non-crystalline Si2N2O, reaction Si-O + H2O → Si-OH + H-O of one molecule with one Si-O bond, single site chosen for low product energy, bond length: 1.67 Å, attacked Si coordination: 2 O + 2 N, leaving O coordination: 2 Si, bond angle at that O: 89° by rev-vdW-DF2 on r²SCAN+rVV10 geometries (remark: not checked against measurements; a learned potential made the glass) → energy of the pre-reaction complex relative to the gas-phase molecule and the bare glass 0.11 eV
non-crystalline HfSiO4, reaction Hf-O + NH3 → Hf-NH2 + H-O of one molecule with one Hf-O bond, single typical site: bond length 2.16 Å, Hf under attack with 7 O neighbors, departing O with 3 Hf neighbors and angles to the bond of 90° and 147° by PBE0-D3(BJ) on r²SCAN+rVV10 geometries (remark: not checked against measurements; a learned potential made the glass; other bonds change too; the search is unsure in glasses with a metal) → energy of the pre-reaction complex relative to the gas-phase molecule and the bare glass -0.86 eV
porous OSG low-k dielectric (SiCOH) with Si:CH3 = 3:2 (represented by Si27C18O45H54), reaction Si-O + H2O → Si-OH + H-O of one molecule with one Si-O bond, one representative site, d(Si–O) = 1.63 Å, ∠Si–O–Si = 133°, attacked Si bound to 3 O + 1 C, leaving O to 2 Si by r²SCAN+rVV10 (remark: not checked against measurements; the glass is a bond-switching model) → energy of the pre-reaction complex relative to the gas-phase molecule and the bare glass -0.37 eV
a-SiOCN containing 11 at.% H (Si40O40N18C10H14 cell), reaction Si-C + H2 → Si-H + H-C of one molecule with one Si-C bond, at one 1.83 Å bond picked as typical, with the attacked Si bonded to 1 O, 1 N and 2 C, and the leaving C to 4 Si at angles of 105°, 107° and 117° to the bond by r²SCAN+rVV10 (remark: not checked against measurements; the glass is a bond-switching model) → energy of the pre-reaction complex relative to the gas-phase molecule and the bare glass -0.14 eV
non-crystalline HfAl2O5, reaction Hf-O + H2O → Hf-OH + H-O of one molecule with one Hf-O bond, at one 3.89 Å bond picked for a low transition state and for a low product, with the attacked Hf bonded to 6 O, and the leaving O to 1 Al and 2 Hf at angles of 64°, 67° and 134° to the bond by r²SCAN+rVV10 (remark: not checked against measurements; a learned potential made the glass; other bonds change too; the search is unsure in glasses with a metal; counted from a lower form of the glass) → energy of the pre-reaction complex relative to the gas-phase molecule and the bare glass -1.22 eV
hydrogenated amorphous silicon carbonitride (SiCN:H) with 39% H (modelled as Si36N22C28H54), reaction Si-C + H2S → Si-SH + H-C of one molecule with one Si-C bond, at one 1.84 Å bond picked as typical, with the attacked Si bonded to 2 N and 2 C, and the leaving C to 2 H and 2 Si at angles of 106°, 113° and 114° to the bond by r²SCAN+rVV10 (remark: not checked against measurements; the glass is a bond-switching model) → energy of the pre-reaction complex relative to the gas-phase molecule and the bare glass 0.71 eV
hydrogenated amorphous silicon carbide (SiC:H) with 42% H (modelled as Si40C44H60), reaction Si-Si + H2O → Si-OH + H-Si of one molecule with one Si-Si bond, at one 2.39 Å bond picked for a low transition state, with the attacked Si bonded to 2 C and 2 Si, and the leaving Si to 1 H, 2 C and 1 Si at angles of 98°, 116° and 116° to the bond by rev-vdW-DF2 on r²SCAN+rVV10 geometries (remark: not checked against measurements; the glass is a bond-switching model) → energy of the pre-reaction complex relative to the gas-phase molecule and the bare glass -0.05 eV
borophosphosilicate glass with three B and two P to 14 Si (modelled as Si28B6P4O75), reaction Si-O + H2O → Si-OH + H-O of one molecule with one Si-O bond, at one 1.62 Å bond picked for a low transition state, with the attacked Si bonded to 4 O, and the leaving O to 2 Si at an angle of 133° to the bond by rev-vdW-DF2 on r²SCAN+rVV10 geometries (remark: not checked against measurements; the glass is a bond-switching model) → energy of the pre-reaction complex relative to the gas-phase molecule and the bare glass -0.95 eV
hydrogenated amorphous silicon, with 10% H (modelled as H12Si108), reaction Si-Si + H2O → Si-OH + H-Si of one molecule with one Si-Si bond, at one 2.35 Å bond picked as typical, with the attacked Si bonded to 4 Si, and the leaving Si to 4 Si at angles of 98°, 100° and 102° to the bond by rev-vdW-DF2 on r²SCAN+rVV10 geometries (remark: not checked against measurements; a learned potential made the glass; some cells of the glass have a lower form) → energy of the pre-reaction complex relative to the gas-phase molecule and the bare glass 1.05 eV
amorphous organosilicate dielectric (SiCOH) containing one -CH3 group per silicon atom (simulated as Si22C22O33H66), reaction Si-O + H2O → Si-OH + H-O of one molecule with one Si-O bond, one representative site, d(Si–O) = 1.63 Å, ∠Si–O–Si = 130°, attacked Si bound to 3 O + 1 C, leaving O to 2 Si by rev-vdW-DF2 on r²SCAN+rVV10 geometries (remark: not checked against measurements; the glass is a bond-switching model) → energy of the pre-reaction complex relative to the gas-phase molecule and the bare glass -0.38 eV
phosphosilicate glass with one P to eight Si (modelled as Si32P4O74), reaction P=O + HF → P(F)-OH of one molecule with one P=O bond, at one 1.45 Å bond picked as typical, with the attacked P bonded to O at 1.45, O at 1.55, O at 1.55 and O at 1.59 Å, and the double bond's O to 1 P by PBE0-D3(BJ) on r²SCAN+rVV10 geometries (remark: not checked against measurements; the glass is a bond-switching model) → energy of the pre-reaction complex relative to the gas-phase molecule and the bare glass -0.63 eV
non-crystalline SiO2 with 1 mol of OH per 6 mol of Si (simulation cell Si36O75H6), reaction Si-OH + NH3 → Si-NH2 + H2O of one molecule with one Si-OH bond, at a representative 1.61 Å Si–O bond, with the attacked Si coordinated by 4 O, and the leaving O by 1 H and 1 Si at 123° to that bond by rev-vdW-DF2 on r²SCAN+rVV10 geometries (remark: not checked against measurements; the glass is a bond-switching model) → energy of the pre-reaction complex relative to the gas-phase molecule and the bare glass -0.45 eV